Calculated properties

Q: What does ωB97X-D3(BJ) give for gaseous SiEt2Cl2 (name: dichlorodiethylsilane)?
A: The Hirshfeld charge q(Si) is 0.37 e, the Hirshfeld group charge per CH2CH3 unit is -0.05 e and the Hirshfeld (stockholder) charge of each Cl atom is -0.14 e.

Q: What does ωB97X-D3(BJ) give for gaseous Si(NHtBu) (name: (tert-butylamido)silicon)?
A: The Hirshfeld charge q(Si) is 0.04 e, the Hirshfeld charge on the tert-butylamido ligand is -0.04 e, the Hirshfeld spin population ρ_spin(Si) is 0.87 and the Hirshfeld spin population on the tert-butylamido ligand is 0.13.

Q: What does ωB97X-D3(BJ) give for gaseous SiMe2(NEt2)⁺ (singlet, cation of: (diethylamido)dimethylsilicon)?
A: The Hirshfeld charge q(Si) is 0.63 e, the Hirshfeld charge q(CH3) of each methyl ligand is 0.07 e and the net charge on the diethylamido moiety from Hirshfeld population analysis is 0.22 e.

Q: What does ωB97X-D3(BJ) give for gaseous SiH2(OMe)⁺ (singlet, cation of: dihydrido(methoxo)silicon)?
A: The Hirshfeld charge q(Si) is 0.85 e, the net Hirshfeld charge on each monatomic H ligand of the central Si is 0.02 e and the methoxo ligand charge (Hirshfeld) is 0.10 e.

Q: What does ωB97X-D3(BJ) give for gaseous SiH(OH)⁺ (doublet, cation of: hydrido(hydroxo)silicon)?
A: The Hirshfeld charge q(Si) is 0.87 e, the net Hirshfeld charge on the single-atom hydrogen ligand of the central silicon is 0.06 e, the hydroxo ligand Hirshfeld charge q(OH) is 0.07 e, the Hirshfeld spin population ρ_spin(Si) is 0.72, the Hirshfeld ρ_s of the terminal H at the central Si is 0.17 and the Hirshfeld spin population of the OH ligand is 0.11.

Q: What does ωB97X-D3(BJ) give for gaseous SiH3(hfac) (name: (hexafluoroacetylacetonato)silane)?
A: The Hirshfeld charge q(Si) is 0.40 e, the net Hirshfeld charge on each monatomic H ligand of the central Si is -0.07 e and the Hirshfeld charge on the hexafluoroacetylacetonato ligand is -0.19 e.

Task: estimate the ωB97X-D3(BJ) result for gaseous SiF2Br2⁻ (doublet, anion of: dibromodifluorosilane).
Answer: Hirshfeld charge q(Si) 0.22 e, Hirshfeld (stockholder) charge of each F atom -0.24 e, Hirshfeld (stockholder) charge of each Br atom -0.37 e, Hirshfeld spin population ρ_spin(Si) 0.51, Hirshfeld spin population on each F atom 0.02 and Hirshfeld spin population on each Br atom 0.22

Q: What does ωB97X-D3(BJ) give for gaseous SiMe3(OMe) (name: methoxytrimethylsilane)?
A: The Hirshfeld charge q(Si) is 0.44 e, the least positive Hirshfeld charge on one methyl ligand is -0.10 e, the max. Hirshfeld charge on one Me ligand is -0.08 e and the methoxo ligand charge (Hirshfeld) is -0.17 e.

Q: What does ωB97X-D3(BJ) give for gaseous SiCl2(CO)⁻ (doublet, anion of: carbonyldichlorosilicon)?
A: The Hirshfeld charge q(Si) is -0.04 e, the Hirshfeld (stockholder) charge of each Cl atom is -0.30 e, the Hirshfeld fragment charge of CO is -0.36 e, the Hirshfeld spin population ρ_spin(Si) is 0.26, the Hirshfeld spin population on each Cl atom is 0.02 and the Hirshfeld spin on the bound CO is 0.70.

Task: estimate the ωB97X-D3(BJ) result for gaseous SiH2(iPr) (name: dihydrido(isopropyl)silicon).
Answer: Hirshfeld charge q(Si) 0.21 e, net Hirshfeld charge on each monatomic H ligand of the central Si -0.08 e, Hirshfeld charge of the iPr ligand -0.05 e, Hirshfeld spin population ρ_spin(Si) 0.81, Hirshfeld N_α − N_β for each terminal H on the central Si 0.05 and Hirshfeld spin population on the isopropyl ligand 0.10

Q: What does ωB97X-D3(BJ) give for gaseous Si(NH2)3⁺ (singlet, cation of: triamidosilicon)?
A: The Hirshfeld charge q(Si) is 0.73 e and the Hirshfeld charge per amido ligand is 0.09 e.

Q: What does ωB97X-D3(BJ) give for gaseous Si(OMe)(OEt) (name: ethoxo(methoxo)silicon)?
A: The Hirshfeld charge q(Si) is 0.27 e, the methoxo ligand charge (Hirshfeld) is -0.14 e and the net charge on the OC2H5 ligand from Hirshfeld population analysis is -0.13 e.

Task: estimate the ωB97X-D3(BJ) result for gaseous SiMe3(CF3) (name: trimethyl(trifluoromethyl)silane).
Answer: Hirshfeld charge q(Si) 0.38 e, Hirshfeld charge q(CH3) of each methyl ligand -0.06 e and sum of Hirshfeld atomic charges over the CF3 group -0.18 e

Q: What does ωB97X-D3(BJ) give for gaseous SiMe2(NH2)⁻ (singlet, anion of: amidodimethylsilicon)?
A: The Hirshfeld charge q(Si) is -0.16 e, the least positive Hirshfeld charge on one methyl ligand is -0.30 e, the max. Hirshfeld charge on one Me ligand is -0.28 e and the Hirshfeld charge of the amido ligand is -0.27 e.

Task: estimate the ωB97X-D3(BJ) result for gaseous SiH3⁻ (singlet, anion of: silyl radical).
Answer: Hirshfeld charge q(Si) -0.49 e and Hirshfeld (stockholder) charge of each H atom -0.17 e

Task: estimate the ωB97X-D3(BJ) result for gaseous SiCl2(C2H4) (name: dichloro(ethylene)silicon).
Answer: Hirshfeld charge q(Si) 0.35 e, Hirshfeld (stockholder) charge of each Cl atom -0.09 e and Hirshfeld charge on the C2H4 ligand -0.16 e

Q: What does ωB97X-D3(BJ) give for gaseous SiF(NMe2) (name: (dimethylamido)fluorosilicon)?
A: The Hirshfeld charge q(Si) is 0.27 e, the Hirshfeld charge q(F) is -0.21 e and the dimethylamido ligand charge (Hirshfeld) is -0.05 e.

Q: What does ωB97X-D3(BJ) give for gaseous Si(OEt) (name: ethoxosilicon)?
A: The Hirshfeld charge q(Si) is 0.13 e, the net charge on the OC2H5 ligand from Hirshfeld population analysis is -0.13 e, the Hirshfeld spin population ρ_spin(Si) is 0.89 and the spin population on the ethoxido ligand from Hirshfeld analysis is 0.11.

Task: estimate the ωB97X-D3(BJ) result for gaseous SiHClBr2⁻ (doublet, anion of: dibromochlorosilane).
Answer: Hirshfeld charge q(Si) 0.09 e, Hirshfeld charge q(H) -0.10 e, Hirshfeld charge q(Cl) -0.24 e, Hirshfeld (stockholder) charge of each Br atom -0.38 e, Hirshfeld spin population ρ_spin(Si) 0.52 and Hirshfeld spin population ρ_spin(H) 0.03

Q: What does ωB97X-D3(BJ) give for gaseous Si(CF3)⁻ (triplet, anion of: (trifluoromethyl)silicon)?
A: The Hirshfeld charge q(Si) is -0.54 e, the sum of Hirshfeld atomic charges over the CF3 group is -0.46 e, the Hirshfeld spin population ρ_spin(Si) is 1.77 and the Hirshfeld α − β electron population of the CF₃ ligand is 0.23.

Task: estimate the ωB97X-D3(BJ) result for gaseous SiMe3(OH)⁺ (doublet, cation of: hydroxytrimethylsilane).
Answer: Hirshfeld charge q(Si) 0.58 e, least positive Hirshfeld charge on one methyl ligand 0.06 e, max. Hirshfeld charge on one Me ligand 0.32 e, hydroxo ligand Hirshfeld charge q(OH) -0.04 e, Hirshfeld spin population ρ_spin(Si) 0.15 and Hirshfeld spin population per methyl ligand (minimum value) 0.05

Q: What does ωB97X-D3(BJ) give for gaseous SiMe3(OtBu)⁺ (doublet, cation of: (tert-butoxy)trimethylsilane)?
A: The Hirshfeld charge q(Si) is 0.54 e, the least positive Hirshfeld charge on one methyl ligand is 0.04 e, the max. Hirshfeld charge on one Me ligand is 0.29 e, the t-butoxide ligand charge (Hirshfeld) is 0.09 e, the Hirshfeld spin population ρ_spin(Si) is 0.13 and the Hirshfeld spin population per methyl ligand (minimum value) is 0.04.

Q: What does ωB97X-D3(BJ) give for gaseous SiMe(NEt2)⁺ (doublet, cation of: (diethylamido)(methyl)silicon)?
A: The Hirshfeld charge q(Si) is 0.59 e, the Hirshfeld charge of the methyl ligand is 0.11 e, the net charge on the diethylamido moiety from Hirshfeld population analysis is 0.29 e, the Hirshfeld spin population ρ_spin(Si) is 0.73, the integrated Hirshfeld spin density on the methyl group is 0.17 and the net Hirshfeld spin of the N(C2H5)2 fragment is 0.11.

Task: estimate the ωB97X-D3(BJ) result for gaseous SiH(NsBu2)⁻ (doublet, anion of: (di-sec-butylamido)hydridosilicon) (remark: more diffuse functions might bind the anion more).
Answer: Hirshfeld charge q(Si) -0.39 e, net Hirshfeld charge on the single-atom hydrogen ligand of the central silicon -0.15 e, Hirshfeld charge on the di-sec-butylamido ligand -0.46 e, Hirshfeld spin population ρ_spin(Si) 0.75, Hirshfeld ρ_s of the terminal H at the central Si 0.04 and Hirshfeld spin population on the di-sec-butylamido ligand 0.21